Crystal  Space group  Case  Functional  Average volume per atom [Å³/atom]
niobium molybdenum titanium oxide (NbMoTi₂O₈)  C222, No. 21  -1.5% biaxial strain in the (001) plane  PET-OMat-S (machine-learned potential)  13